Simulation summary

compound	system	functional	remark	singlet–triplet gap (ES − ET) [kJ mol⁻¹]
gaseous Ni(Me-amd)I	Me-amd: N,N'-dimethylacetamidinate	PW6B95-D3(BJ)//ωB97X-D3(BJ)	the singlet is spin-contaminated, so the true gap may be twice this	31.5